DFT results

A Ga atom (bonded to 5 O; 3.05 Å from the defect) at interstitial H (charge -1; as a hydroxyl; nearest metals Ga at 2.4 Å, Zn at 2.8 Å, In at 2.9 Å, Ga at 3.0 Å and Ga at 3.2 Å) in amorphous InGaZnO4 of low density (5.24 g/cm³) was studied in HSE06 on r2SCAN geometries (remark: such values missed their lab check; a learned potential made the glass; it may ionize in a larger cell; metals trap two of the electrons, and in HSE06 such forms are almost never as stable as charge +1; includes a lasting rearrangement of the glass; the sign means little, as η is near 1), where its C_Q(⁷¹Ga) equals -15.8 MHz.